Calculated properties

Formula	System	Method	Remark	Result
AlN (0001) face with adsorbed fluorine (F/top-layer Al atomic ratio = 0.75)	surface Al atom (bonded to 3 N, and to Cl of the adsorbate; 1.8 Å below the adsorbate-free surface's top heavy atom; one of 2 alike) beside intact adsorbed BCl3, coverage 1.00 per nm²	HSE06 ΔSCF on r2SCAN+rVV10 geometries	its lab check passed, but had no case like this; the slab has an unscreened polarization field; the slab's own field lowers the top's lines by roughly 0.55 eV against the substrate's; its calibration, in a metal, may not carry over; a bond of the surface opens	Al 2p3/2 core ionization energy (relative to the vacuum level of the surface with no adsorbate, calibrated using one experimental peak) 80.36 eV
chlorinated α-Al₂O₃(0001) slab with a terminal Cl density of 5.1 nm⁻² and a bridging OH density of 5.1 nm⁻²	surface Al atom (bonded to 3 O, and to N of the adsorbate; 2.2 Å below the adsorbate-free surface's top heavy atom) beside the adsorbed product of the step O-H* + SiH(NMe2)3 → O-SiH(NMe2)2* + HNMe2, coverage 0.73 per nm²	PBEsol ΔSCF on r2SCAN+rVV10 geometries	its lab check passed, but had no case like this; its calibration, in a metal, may not carry over; the product may have lower forms	Al 2p3/2 core ionization energy (relative to the vacuum level of the surface with no adsorbate, calibrated using one experimental peak) 80.95 eV
clean Al(111)	surface Al atom (bonded to 6 Al, and to F of the adsorbate; 0.4 Å above the adsorbate-free surface's top heavy atom; one of 2 alike) beside reacted XeF2 (split into Xe (with no bond to the surface) and 2 × F (on Al)), coverage 0.91 per nm²	PBEsol ΔSCF on r2SCAN+rVV10 geometries	its lab check passed, but had no case like this; other products may be lower	Al 2p3/2 core-level binding energy (CLBE, Fermi-level reference, aligned to one measured peak) 72.94 eV; Al 2p3/2 core-level shift with respect to the substrate line 0.30 eV